First-principles data

Within r2SCAN, CsPtAg (P-6m2) is found to have a formation energy of 0.15 eV per atom. Within r2SCAN+rVV10, BiSbCl4 (P2_1) is found to have a formation energy of -0.94 eV per atom. Ba2SnSi2O8 (P4bm) was studied in r2SCAN, where its formation energy equals -2.87 eV per atom. Within r2SCAN+rVV10, Zr2Rh (I4/mcm) is found to have a formation energy of -0.58 eV per atom. Sc2Ir3Al (P-3m1) was studied in r2SCAN, where its formation energy equals -1.09 eV per atom. Within r2SCAN, AcIrIn5 (P4/mmm) is found to have a formation energy of -0.47 eV per atom. YAlSi (Cmcm) was studied in PBE, where its formation energy equals -0.64 eV per atom. Within r2SCAN, YSc3Ge4 (Pmm2) is found to have a formation energy of -0.89 eV per atom.